DFT results

LiTl2ZnAlS4 (C222) was studied in r²SCAN, where its density equals 5.34 g/cm^3, its E_hull (compound itself excluded from the hull) equals 74 meV per atom and its E_coh equals 3.45 eV per atom.

Within r²SCAN, triclinic Hf5 Li1 O39 Sc1 Zr14 (P1, no. 1) is found to have a modulus of rigidity (G) of 93 GPa and an elastic modulus of 241 GPa.

tetragonal Ba1 Ca1 Cs4 H8 (P4/nmm, no. 129) was studied in r²SCAN, where its calculated energy band gap equals 1.6 eV.

Within r2SCAN+rVV10, monoclinic Ba1 Pb1 S2 (P21/c, no. 14) is found to have a ΔE_f of -1.6 eV per atom.

Within r²SCAN, β-ThCl4 (face: (0 0 1)) is found to have a mean surface energy of the equilibrium morphology of 0.12 J/m^2, a flatness of the equilibrium crystal shape of 1.62, an elongation ratio of the Wulff shape of 1, a particle sphericity from the Wulff construction of 0.82, a formation energy at a particle size of 5 nm of -2.473 eV per atom and an area fraction of {001} facets in the Wulff shape of 0.0 %.

cubic Hg1 In2 O4 (Fd-3m, no. 227) was studied in QSGW with the vertex, where its QP energy gap at the vertex-corrected QSGW level equals 2.69 eV and its minimum direct band gap from QSGW with vertex corrections equals 2.73 eV.

Within r2SCAN, with faces that a learned potential relaxed and DFT didn't, LaMoSbO6 (P21/m) is found to have an energy of formation of a 5 nm nanocrystal based on surface slabs optimised with an ML potential instead of DFT of -2.377 eV per atom.

tetragonal Ge1 W3 (P4/nmm, no. 129) was studied in the RPA on formation and cohesion (on r2SCAN's orbitals), where its random-phase-approximation (RPA) formation energy equals 0.05 eV per atom and its E_coh (RPA) equals 7.24 eV per atom.